Simulation summary

Calculations on the reaction N-H* + SiH2I2 → N-SiH2I* + HI (first ligand exchange) on (0001) surface of β-Si3N4 covered by 6.0 NH2 and 6.0 NH per nm² (1.50 nm² cell) with r2SCAN+rVV10 yield a length of the newly formed Si-N bond in the product of 1.68 angstrom.

Calculations on the reaction O-SiHCl2* + NH3 → O-SiHCl(NH2)* + HCl (co-reactant's ligand exchange; following O-H* + SiHCl3 → O-SiHCl2* + HCl; the grafted Si is bonded to one O of the surface) on α-cristobalite SiO2(101) with 4.9 single Si-OH groups per nm² (1.63 nm² cell) with r2SCAN+rVV10 yield a length of the newly formed Si-N bond in the product of 1.71 angstrom and a length of the newly formed H-O bond in the product of 0.98 angstrom.